{"formula": "PbO", "case": "sheet", "xc": "r²SCAN", "effective mass of electrons [m_e]": 0.41}
{"formula": "Hf1 Li2 O6 W1", "sg": "R3", "xc": "optB88-vdW", "remark": "doubtful", "effective mass of electrons [m_e]": 1.43}
{"formula": "As1 S1 Se2 Tl3", "sg": "Cm", "case": "(001) in-plane biaxial strain of +1.5%", "xc": "GGA-PBEsol", "remark": "doubtful: the gap is so narrow that the bands may be inverted", "effective mass of electrons [m_e]": 0.26}
{"formula": "Sn3GeO8", "sg": "Pmmm", "xc": "mBJ", "effective mass of electrons [m_e]": 0.24}
{"formula": "ordered Sn0.2Si0.8C", "sg": "I-4m2", "case": "(100) in-plane biaxial strain of -3%", "xc": "GFN1-xTB (tight binding)", "remark": "doubtful", "effective mass of electrons [m_e]": 0.43}
{"formula": "ordered Si1.5Ge1.5N4", "sg": "Cc", "xc": "GGA-PBEsol", "effective mass of electrons [m_e]": 0.38}
{"formula": "O6 Si2 Sn1", "sg": "C222", "case": "lattice parameters set to GeSi2O6 values", "xc": "GGA-PBEsol", "effective mass of electrons [m_e]": 0.62}
{"formula": "MgZnTe2", "sg": "P3m1", "case": "-1.2% biaxial strain in the (0001) plane", "xc": "GGA-PBEsol", "effective mass of electrons [m_e]": 0.12}
{"formula": "O6 Pb1 Sr1 Ti2", "sg": "P4/mmm", "case": "(001) in-plane biaxial strain of -1%", "xc": "r²SCAN+rVV10", "remark": "doubtful", "effective mass of electrons [m_e]": 0.65}
{"formula": "Bi4 Pb7 Se13", "sg": "C2/m", "case": "uniaxial [100] strain of +1%", "xc": "DFT-LDA", "effective mass of electrons [m_e]": 0.12}
{"formula": "trilithium arsenide (Li3As)", "sg": "P6/mmm", "xc": "GGA-PBE", "remark": "doubtful", "effective mass of electrons [m_e]": 0.39}
{"formula": "La1 N1 O2 Zr1", "sg": "Pmma", "xc": "MS2", "effective mass of electrons [m_e]": 0.51}
{"formula": "Al2 Ga2 O8 Sn1", "sg": "C2/m", "xc": "mBJ", "effective mass of electrons [m_e]": 0.43}
{"formula": "Al2 In1 N6 Sc3", "sg": "P4mm", "xc": "AM05", "effective mass of electrons [m_e]": 0.23}
{"formula": "CdMgGa4O8", "sg": "F-43m", "case": "+2% biaxial strain in the (001) plane, other dimensions held", "xc": "GGA-PBEsol", "effective mass of electrons [m_e]": 0.22}
{"formula": "B1 Ga3 N8 Y4", "sg": "Pm", "xc": "GGA-PBE", "effective mass of electrons [m_e]": 0.28}
{"formula": "sodium plumbite (Na2PbO2)", "sg": "C2/c", "xc": "revPBE", "effective mass of electrons [m_e]": 0.77}
{"formula": "Cl1 Sc1 Te1", "case": "two-dimensional (2D) nanosheet", "xc": "GGA-PBEsol", "effective mass of electrons [m_e]": 0.87}
{"formula": "Ge1 S1 Se1 Sn1", "sg": "Pm", "case": "(001) in-plane biaxial strain of +3%", "xc": "DFT-LDA", "remark": "doubtful", "effective mass of electrons [m_e]": 0.26}
{"formula": "lutetium orthoaluminate (LuAlO3)", "sg": "Imma", "case": "+1.5% [100]/[010] shear strain", "xc": "r²SCAN", "effective mass of electrons [m_e]": 0.69}
{"formula": "WMoTe4", "sg": "Pmmn", "case": "-0.75% uniaxial strain along [001]", "xc": "DFT-LDA", "remark": "doubtful", "effective mass of electrons [m_e]": 0.54}
{"formula": "Cd1 Mg2 O5 Zn2", "sg": "R3m", "case": "+2% strain along [11-20], no Poisson relaxation", "xc": "GGA-PBE", "effective mass of electrons [m_e]": 0.21}
{"formula": "K2CuAs", "sg": "Cmcm", "case": "at 1.5 GPa", "xc": "GGA-PBEsol", "effective mass of electrons [m_e]": 0.36}
{"formula": "TlAg3Se2", "sg": "C2/m", "case": "-2.4% biaxial strain in the (001) plane, other dimensions held", "xc": "GGA-PBE", "effective mass of electrons [m_e]": 0.24}